{"compound": "tetragonal CoIn2Cu", "space_group": "P4/mmm", "method": "HSE12s", "remark": "not the ground state; doubtful: it relaxed to a cell whose proportions differ from the given one's by over 8%", "density of states N(E) averaged over approximately EF ± 0.2 eV [states/eV per atom]": 0.247, "near-EF spin polarization [%]": 1.07, "maximum site-projected spin moment [Bohr magnetons]": 2.056}
{"compound": "orthorhombic V4CN3", "space_group": "Cmm2", "method": "revTPSS", "remark": "doubtful: it includes the strain energy of another functional's geometry", "ΔHf [eV per atom]": -0.99}
{"compound": "rhombohedral Cs2K2ZnP2", "space_group": "R-3m", "system": "ε_biax = +1.5% in the (11-20) plane", "method": "PBEsol", "lowest zone-center optical phonon frequency (negative if imaginary) [cm⁻¹]": 40.36}
{"compound": "rhombohedral BeMg3S2Te2", "space_group": "R3m", "method": "PBEsol", "remark": "without LO-TO splitting", "ω_max(Γ) [cm⁻¹]": 570}
{"compound": "Sb3AlN3As", "space_group": "Pm", "method": "HSE06", "lowest zone-center optical phonon frequency (negative if imaginary) [cm⁻¹]": -163.6}
{"compound": "trigonal Co2InGe2", "space_group": "P-3m1", "method": "vdW-DF-cx", "V/N [Å³/atom]": 15.0}
{"compound": "orthorhombic NbIrSi2", "space_group": "Pmc2_1", "method": "PBEsol", "V/N [Å³/atom]": 14.3}
{"compound": "rhombohedral Cs3K2AgSb2", "space_group": "R-3m", "system": "ε_biax = -4.5% in the (0001) plane", "method": "r2SCAN", "V/N [Å³/atom]": 38.8}
{"compound": "tetragonal BaCa4Cd", "space_group": "P4/mmm", "method": "HSEsol", "incompressibility [GPa]": 18}
{"compound": "rhombohedral ZnSnSe3", "space_group": "R-3", "method": "PBEsol", "incompressibility [GPa]": 32}
{"compound": "Rh2Cu3", "space_group": "C2/m", "method": "HSE06", "density of states N(E) averaged over approximately EF ± 0.4 eV [states/eV per atom]": 0.573}
{"compound": "tetragonal Ir3In", "space_group": "I4/mmm", "method": "PET-OMAD-S (machine-learned potential)", "ΔHf [eV per atom]": 0.08}
{"compound": "monoclinic Ba2Cu3AgO4", "space_group": "C2/m", "system": "pressure: 1.5 GPa", "method": "PBEsol", "remark": "without LO-TO splitting", "ω_max(Γ) [cm⁻¹]": 630}
{"compound": "IrCo2Al3", "space_group": "Cmmm", "method": "r2SCAN+rVV10", "V/N [Å³/atom]": 12.0}
{"compound": "hexagonal Ti3ZrC4", "space_group": "P-6m2", "method": "PBEsol", "density of states N(E) averaged over approximately EF ± 0.2 eV [states/eV per atom]": 0.133}
{"compound": "rhombohedral In2Al3P2As3", "space_group": "R3m", "method": "r2SCAN", "directional harmonic mean hole mass ⟨1/mh*⟩⁻¹ [m_0]": 0.271}
{"compound": "tetragonal CoNi2Ga", "space_group": "P4/mmm", "method": "r2SCAN", "V/N [Å³/atom]": 11.3}
{"compound": "YAlN2", "space_group": "P3m1", "system": "+3% uniaxial strain along [1-100]", "method": "PBEsol on HSE06 bands with spin–orbit coupling", "directionally averaged electron mobility at 300 K [cm²/Vs]": 348.2, "longitudinal electron mobility (parallel to stress, 300 K) [cm²/Vs]": 373.4, "average electron mobility perpendicular to the stress at 300 K [cm²/Vs]": 335.6}
{"compound": "YAgSn", "space_group": "P-6m2", "method": "PET-OMAD-S (machine-learned potential)", "ΔHf [eV per atom]": -0.62}
{"compound": "ZnPbP2", "space_group": "I-42d", "system": "+3% biaxial strain in the (001) plane", "method": "vdW-DF2", "V/N [Å³/atom]": 27.7}
{"compound": "Be2Si2PBi3", "space_group": "C2", "method": "HSE06", "density ρ [g/cm3]": 6.370, "average nearest-neighbour interatomic distance [Å]": 2.334, "lattice parameter a [Å]": 12.82, "unit cell dimension b [Å]": 5.783, "c-axis length [Å]": 5.744, "interaxial angle β in the conventional cell [degrees]": 116.3}
{"compound": "FeB2", "space_group": "Pnma", "system": "at 10 GPa", "method": "r2SCAN", "calculated band gap Eg [eV]": 0.54}
{"compound": "orthorhombic aluminum niobate (AlNbO4)", "space_group": "Cmmm", "system": "+3% axial strain in the [100] direction", "method": "PBEsol", "calculated minimum direct band gap [eV]": 1.319}
{"compound": "Sn3GeS2Se6", "space_group": "P3m1", "method": "HSE06+D3(BJ)", "calculated band gap Eg [eV]": 0.77}